Calculated properties

We ran r2SCAN+rVV10 on Zn2SnSe4 (I-42m) and found that its net magnetization is 0.00 μB per atom.
We ran DFT-r2SCAN on In₁₄GaSn (P4/mmm, No. 123) and found that its net magnetization is 0.00 μB per atom.
When Hf₂NbTe₂ (I4/mmm, No. 139) is calculated with r2SCAN+D4, the net magnetization is 0.00 μB per atom.
When Pr₃PdPt₂Al₃ (P-62m, No. 189) is calculated with DFT-r2SCAN (remark: 4f moments left out), the net magnetization is 0.00 μB per atom.